Simulation summary

1. aqueous silicon nitride etch step in which water breaks the Si-N bond of the model cluster Si(OH)$_3$-N(SiH$_3$)$_2$ with the help of ethylene diamine, 3 added explicit waters, c(etchant) = 1 mol/L, along the associative path: r2SCAN-D4/SMD//B3LYP-D4 (remark: this method missed its lab check; the change with temperature is unreliable; ωB97M-V's Si-N barriers are far below those from measured etch rates) common logarithm of the transition-state theory (TST) rate per bond per second in 1 molar etchant at 80 °C 3.4
2. the aqueous cleavage of the Si-Sn bond of SiF3-SnH3 (a cluster model of SiGeSn) by water, 3 further explicit waters, in pure water, associative path: PBE0-D3(BJ)/SMD//B3LYP-D4 (remark: this method missed its lab check; the change with temperature is unreliable) decadic logarithm of the Eyring–Polanyi rate per bond in s⁻¹ at 80 °C in neat water 3.9, decadic logarithm of the Eyring–Polanyi rate per bond in s⁻¹ at 160 °C in neat water 3.9
3. the aqueous cleavage of the Si-O bond of SiF3-OSi(OH)3 (a cluster model of SiO2) by H2PO4⁻, 3 further explicit waters, etchant at 1 mol/L, associative path: ωB97M-V/C-PCM//B3LYP-D4 (remark: this method missed its lab check; the change with temperature is unreliable) common logarithm of the transition-state theory (TST) rate per bond per second in 1 molar etchant at 80 °C 6.5, common logarithm of the transition-state theory (TST) rate per bond per second in 1 molar etchant at 160 °C 7.4
4. cleavage of the Si–O bond by aqueous H$_2$F$_3$⁻ in the SiF$_3$-OSi(OH)$_3$ cluster model of SiO$_2$, 3 added explicit waters, c(etchant) = 1 mol/L, along the associative path: PBE0-D3(BJ)/SMD//B3LYP-D4 (remark: this method missed its lab check; the change with temperature is unreliable) common logarithm of the transition-state theory (TST) rate per bond per second in 1 molar etchant at 80 °C 8.8
5. acid hydrolysis of the Si–N bond in the SiCN cluster model Si(OH)$_3$-NHSi(CH$_3$)$_3$ by aqueous H$_3$O⁺, 3 added explicit waters, c(etchant) = 1 mol/L, along the associative path: LC-ωPBE-D3(BJ)/SMD//B3LYP-D4 (remark: this method missed its lab check; the change with temperature is unreliable; ωB97M-V's Si-N barriers are far below those from measured etch rates) common logarithm of the transition-state theory (TST) rate per bond per second in 1 molar etchant at 80 °C 4.9, common logarithm of the transition-state theory (TST) rate per bond per second in 1 molar etchant at 160 °C 4.4
6. aqueous-phase oxidation of Ge(SiH$_3$)(OH)$_2$-SiH$_3$ (a cluster representing SiGe) at the Ge-Si bond by the HO$_2$⁻ ion, 1 M etchant, +3 explicit H2O, multi-step oxidation: ωB97M-V/C-PCM//B3LYP-D4 (remark: this method missed its lab check; the change with temperature is unreliable; another path, with a much lower barrier, may be taken instead; ωB97M-V's barriers for Ge and SiGe are far above those from measured etch rates) common logarithm of the transition-state theory (TST) rate per bond per second in 1 molar etchant at 80 °C 6.9
7. the aqueous cleavage of the Si-Si bond of Si(OH)3-SiH3 (a cluster model of silicon) by F⁻, 4 further explicit waters, etchant at 1 mol/L, associative path: LC-ωPBE-D3(BJ)/SMD//B3LYP-D4 (remark: this method missed its lab check; the change with temperature is unreliable) common logarithm of the transition-state theory (TST) rate per bond per second in 1 molar etchant at 80 °C 1.7
8. cleavage of the Ga–N bond by aqueous H$_2$PO$_4$⁻ in the Ga(OH)$_2$(H$_2$O)-NHGa(OH)$_2$(H$_2$O) cluster model of GaN, 1 M etchant, 3 more waters treated explicitly, bond from the metal to the incoming group forms first: LC-ωPBE-D3(BJ)/SMD//B3LYP-D4 (remark: this method missed its lab check; the change with temperature is unreliable; the metal has fewer neighbors than in many solids, so may react far more easily than its film; the metal may hold too few waters; ωB97M-V's barriers on metals are below measured ones; forms with a further bridge, which can be much lower, were left out) common logarithm of the transition-state theory (TST) rate per bond per second in 1 molar etchant at 80 °C 3.2, common logarithm of the transition-state theory (TST) rate per bond per second in 1 molar etchant at 160 °C 4.8
9. oxidation of the Si-Si bond in the SiGeSn cluster model Si(SiH$_3$)(SnH$_3$)(OH)-SiH$_3$ by aqueous H$_2$O$_2$, extra explicit H2O: 3, etchant: 1 mol/L, mechanism: one-step oxidation: PBE0-D3(BJ)/SMD//B3LYP-D4 (remark: this method missed its lab check; the change with temperature is unreliable; a lower path may exist) common logarithm of the transition-state theory (TST) rate per bond per second in 1 molar etchant at 80 °C -6.4
10. Si–F bond cleavage in SiH$_3$-F by OH⁻ in aqueous solution, 3 added explicit waters, c(etchant) = 1 mol/L, along the associative path: r2SCAN-D4/SMD//B3LYP-D4 (remark: this method missed its lab check; the change with temperature is unreliable; rough, as its top isn't a saddle) common logarithm of the transition-state theory (TST) rate per bond per second in 1 molar etchant at 80 °C 7.5
11. Si–H bond cleavage in Si(OH)$_2$F-H by OH⁻ in aqueous solution, 3 added explicit waters, c(etchant) = 1 mol/L, along the associative path: r2SCAN-D4/SMD//B3LYP-D4 (remark: this method missed its lab check; the change with temperature is unreliable) common logarithm of the transition-state theory (TST) rate per bond per second in 1 molar etchant at 80 °C 6.5
12. aqueous cleavage of the Si-H bond of Si(SiH3)(PH2)(OH)-H (a cluster model of silicon with phosphorus) by F⁻, 3 added explicit waters, c(etchant) = 1 mol/L, along the associative path: PBE0-D3(BJ)/SMD//B3LYP-D4 (remark: this method missed its lab check; the change with temperature is unreliable; rough, as its top isn't a saddle) common logarithm of the transition-state theory (TST) rate per bond per second in 1 molar etchant at 80 °C -0.9
13. the aqueous cleavage of the Si-C bond of SiF3-CH3 (a cluster model of a low-k organosilicate) by HF, 4 further explicit waters, etchant at 1 mol/L, associative path: PBE0-D3(BJ)/SMD//B3LYP-D4 (remark: this method missed its lab check; the change with temperature is unreliable) common logarithm of the transition-state theory (TST) rate per bond per second in 1 molar etchant at 80 °C -9.5
14. Si–H oxidation in Si(SiH$_3$)$_2$F–H (Si cluster model) by H$_2$O$_2$(aq), 1 M etchant, +3 explicit H2O, multi-step oxidation: PBE0-D3(BJ)/SMD//B3LYP-D4 (remark: this method missed its lab check; the change with temperature is unreliable) common logarithm of the transition-state theory (TST) rate per bond per second in 1 molar etchant at 80 °C -2.3
15. the aqueous cleavage of the Ga-O bond of Ga(OH)2(H2O)-OZn(OH)(H2O)2 (a cluster model of an oxide of In, Ga, Zn or Sn, such as IGZO or ITO) by OH⁻, 3 further explicit waters, etchant at 1 mol/L, hydrolysis: PBE0-D3(BJ)/SMD//B3LYP-D4 (remark: this method missed its lab check; the change with temperature is unreliable; the metal has fewer neighbors than in many solids, so may react far more easily than its film; the metal may hold too few waters; ωB97M-V's barriers on metals are below measured ones; forms with a further bridge, which can be much lower, were left out) common logarithm of the transition-state theory (TST) rate per bond per second in 1 molar etchant at 80 °C 6.6
16. F⁻ attack on a Si(OH)F$_2$-OSiH$_3$ cluster representing SiO$_2$ with Si–O bond rupture in aqueous medium, no further explicit waters, etchant at 1 mol/L, associative path: LC-ωPBE-D3(BJ)/SMD//B3LYP-D4 (remark: this method missed its lab check; the change with temperature is unreliable; with so few waters the separated reactants lie too high, so the etchant seems too reactive) common logarithm of the transition-state theory (TST) rate per bond per second in 1 molar etchant at 80 °C -1.7
17. the aqueous cleavage of the Zr-O bond of ZrF3-OZr(OH)3 (a cluster model of ZrO2) by HCl, 3 further explicit waters, etchant at 1 mol/L, its parts already together, a path on which the metal first binds the new group: ωB97M-V/C-PCM//B3LYP-D4 (remark: this method missed its lab check; the change with temperature is unreliable; the metal has fewer neighbors than in many solids, so may react far more easily than its film; the metal may hold too few waters; ωB97M-V's barriers on metals are below measured ones; forms with a further bridge, which can be much lower, were left out) lg(k/s⁻¹) per bond from Eyring theory at 80 °C and c(preassociated etchant) = 1 mol/L 0.3
18. the aqueous cleavage of the Si-N bond of Si(NH2)3-NHSiF3 (a cluster model of silicon nitride) by water (helped by H3PO4), 3 further explicit waters, etchant at 1 mol/L, associative path: PBE0-D3(BJ)/SMD//B3LYP-D4 (remark: this method missed its lab check; the change with temperature is unreliable; probably overstates the barrier, as another protonated group would leave first; ωB97M-V's Si-N barriers are far below those from measured etch rates) common logarithm of the transition-state theory (TST) rate per bond per second in 1 molar etchant at 80 °C -4.3, common logarithm of the transition-state theory (TST) rate per bond per second in 1 molar etchant at 160 °C -1.0
19. cleavage of the Ge–Si bond by aqueous HF$_2$⁻ in the Ge(OH)$_3$-SiH$_3$ cluster model of SiGe, 3 added explicit waters, c(etchant) = 1 mol/L, along the associative path: r2SCAN-D4/SMD//B3LYP-D4 (remark: this method missed its lab check; the change with temperature is unreliable; ωB97M-V's barriers for Ge and SiGe are far above those from measured etch rates) common logarithm of the transition-state theory (TST) rate per bond per second in 1 molar etchant at 80 °C -9.1
20. water attack facilitated by HF(aq) on the SiN_x model cluster Si(NHSiH$_3$)$_2$F-NHSiH$_3$ with rupture of the Si–N bond, 3 added explicit waters, c(etchant) = 1 mol/L, along the associative path: PBE0-D3(BJ)/SMD//B3LYP-D4 (remark: this method missed its lab check; the change with temperature is unreliable; ωB97M-V's Si-N barriers are far below those from measured etch rates) common logarithm of the transition-state theory (TST) rate per bond per second in 1 molar etchant at 80 °C 2.8
21. acid hydrolysis of the Ti–O bond in the TiO$_2$ cluster model Ti(OH)$_3$-OTi(OH)$_3$ by aqueous H$_3$O⁺, reactants plus 3 explicit H2O, etchant conc. 1 M, hydrolysis route: ωB97M-V/C-PCM//B3LYP-D4 (remark: this method missed its lab check; the change with temperature is unreliable; the metal has fewer neighbors than in many solids, so may react far more easily than its film; the metal may hold too few waters; ωB97M-V's barriers on metals are below measured ones; forms with a further bridge, which can be much lower, were left out) common logarithm of the transition-state theory (TST) rate per bond per second in 1 molar etchant at 80 °C 4.3, common logarithm of the transition-state theory (TST) rate per bond per second in 1 molar etchant at 160 °C 3.6
22. reaction of SiH$_3$-NHSiH$_3$ (H-rich nitride or polysilazane model cluster) with HF$_2$⁻ in water to break the Si–N bond, 3 added explicit waters, c(etchant) = 1 mol/L, along the associative path: r2SCAN-D4/SMD//B3LYP-D4 (remark: this method missed its lab check; the change with temperature is unreliable; ωB97M-V's Si-N barriers are far below those from measured etch rates) common logarithm of the transition-state theory (TST) rate per bond per second in 1 molar etchant at 80 °C 5.9
23. aqueous Si(CH$_2$SiH$_3$)F$_2$-CH$_2$SiH$_3$ + F⁻ reaction (Si-C cleavage, SiC or SiCO cluster model), 3 added explicit waters, c(etchant) = 1 mol/L, along the associative path: r2SCAN-D4/SMD//B3LYP-D4 (remark: this method missed its lab check; the change with temperature is unreliable; B3LYP-D4 and ωB97M-V disagree, so the saddle may be misplaced) common logarithm of the transition-state theory (TST) rate per bond per second in 1 molar etchant at 80 °C -10.6
24. Ti–O bond cleavage in the titanium silicate cluster model Ti(OH)$_3$–OSi(OH)$_3$ by HF with H$_3$O⁺ in aqueous solution, pathway with the new ligand coordinating to the metal first, 3 additional explicit waters, preformed etchant complex at 1 mol/L: r2SCAN-D4/SMD//B3LYP-D4 (remark: this method missed its lab check; the change with temperature is unreliable; the metal has fewer neighbors than in many solids, so may react far more easily than its film; the metal may hold too few waters; ωB97M-V's barriers on metals are below measured ones; forms with a further bridge, which can be much lower, were left out) lg(k/s⁻¹) per bond from Eyring theory at 80 °C and c(preassociated etchant) = 1 mol/L 8.1